Computed values

| Formula | Symmetry | System | expt. | Theory | Remark | Formation energy [eV/atom] |
|---|---|---|---|---|---|---|
| trigonal MoVS2TeSe | P3m1 | superlattice with a 2 + 2 repeat | - | LAK | doubtful: it includes the strain energy of another functional's geometry | -0.66 |
| orthorhombic SbAsS2I2 | Pmc2_1 | superlattice with a 2 + 2 repeat | - | rev-vdW-DF2 | - | -0.46 |
| Ge2SbScSe5 | - | sheet | - | PET-MAD-S 1.6 (machine-learned potential) | doubtful: it includes the strain energy of another functional's geometry | -0.65 |
| SnSTe | - | 2D form | - | r2SCAN+D3(BJ) | - | -0.18 |
| monoclinic ordered Hf0.5Ti0.5Si | P2_1/m | - | - | DFT (r2SCAN) | - | -0.81 |
| cubic LaAlO3 | Pm-3m | - | LaAlO3 (perovskite, R-3c): formation enthalpy = -1801.6 kJ/mol (298 K) | DFT (LDA) | doubtful: it includes the strain energy of another functional's geometry | -3.69 |
| monoclinic SrCaN | P2/m | superlattice with a 1 + 1 repeat | - | WC | doubtful: it includes the strain energy of another functional's geometry | -0.76 |
| InGaPBi | P3m1 | - | - | PET-MAD-S 1.6 (machine-learned potential) | - | -0.04 |
| HfTe2 | - | sheet | - | PET-OMat-S (machine-learned potential) | doubtful: it includes the strain energy of another functional's geometry | -0.82 |
| tetragonal MnCoNi | I4mm | - | - | PET-OMat-S (machine-learned potential) | - | 0.04 |
| orthorhombic In3Ga3P2As2Sb2 | Pmn2_1 | superlattice with a 2 + 2 repeat | - | DFT (PBEsol) | - | -0.16 |
| WO3 | P4/nmm | - | WO3 (P21/c): formation enthalpy = -201.45 kcal/mol (298 K, yellow form) | DFT (LDA) | doubtful: it includes the strain energy of another functional's geometry | -2.50 |
| tetragonal Ag2Li4BiSb | P4/nmm | superlattice with a 2 + 2 repeat | - | DFT (PBEsol) | doubtful: the cells may differ in a second way, such as a distortion that only some of them made, so their differences needn't come from the stated change | -0.40 |
| rhombohedral Hg2PbGeO6 | R-3 | superlattice with a 1 + 1 repeat | - | DFT (PBEsol) | - | -0.89 |
| trigonal Zr2S2TeSe | P3m1 | - | - | PBE+D3(BJ) | - | -1.40 |
| tetragonal BaSrMoWO6 | P4/mmm | superlattice with a 2 + 2 repeat | - | DFT (PBEsol) | - | -2.51 |